First-principles data

Q: What does r2SCAN on HSE06 geometries give for the complex formed by Mn at the Ga position and Cd at the Ga position in gallium nitride (charge +1, spin 1, about Cs symmetry, nucleus: Ga with 4 N at 1.92 to 2.03 Å, 3.2 Å from the atom with the most spin, mean of 2 alike)?
A: The ⁶⁹Ga nuclear quadrupole coupling eQV_zz/h is 24.6 MHz and the N↑ − N↓ in the atom's Voronoi cell is 0.009 electrons.